DFT results

RPBE on r2SCAN geometries predicts that slip by 1/3[-12-10] on (10-10) in Ru [P63/mmc] (remark: not checked against measurements) has an unstable stacking energy, atoms relaxed laterally as well as along the fault normal of 1068 mJ/m². PBEsol on r2SCAN geometries gives glide on (111) with slip vector 1/2[1-10] in carborundum (SiC) [F-43m] (shuffle set, 2% biaxial compressive strain in the slip plane) (remark: not checked against measurements) an unstable stacking energy, atoms relaxed laterally as well as along the fault normal of 3221 mJ/m².